Q: What does transition-state theory on rev-vdW-DF2//r²SCAN+rVV10 (no better than guessing on published processes) give for the initial uptake of tricarbonyl(trimethylenemethane)ruthenium after the inhibitor butanal (100 Pa; a full layer wherever it stays) on clean (0001) surface of ruthenium versus AlN(0001) with 3/4 ML of NH2 and 1/4 ML of NH3 bound atop the surface Al atoms (precursor pressure at the surface 10 Pa) (remark: this method missed its lab check on sticking probabilities; first steps on ideal surfaces, not a film's selectivity; this approach missed its lab check on selectivity; uptake on AlN is rough; uptake on Ru(0001) may be too high)?
A: The orders of magnitude by which uptake on Ru(0001) is faster than on AlN at 150 °C is 7.8, the orders of magnitude by which uptake on Ru(0001) is faster than on AlN at 250 °C is 6.0 and the orders of magnitude by which uptake on Ru(0001) is faster than on AlN at 350 °C is 4.8.